First-principles data

At the r2SCAN meta-GGA level, the (211) surface of HfNbFe4 (F-43m) shows a surface energy of 2.70 J/m2.